First-principles data

| crystal | symmetry | case | theory | result | experiment |
|---|---|---|---|---|---|
| hexagonal PdCeMg | P6̄2m | Pd-site Cu (9-fold site), 1 in 9 | PBEsol | unit-cell parameter a 7.476 Å; c-axis lattice parameter 4.038 Å; ⟨d_NN⟩ (dopant site, 9-fold coordination) 2.977 Å; ΔV_atom/V_atom -0.215 % | - |
| cubic boron nitride (BN) | F4̄3m | - | r2SCAN | unit-cell parameter a 3.610 Å | a = 3.615 Å (zinc blende, high-pressure form) |
| monoclinic Ni₃CoSi₄ | Pm | - | PBEsol | unit-cell parameter a 5.118 Å; length of lattice vector b 3.262 Å; c-axis lattice parameter 5.611 Å | - |
| WMo3S4Se4 | P3m1 | - | PBE+D3(BJ) | unit-cell parameter a 3.211 Å; c-axis lattice parameter 24.85 Å | - |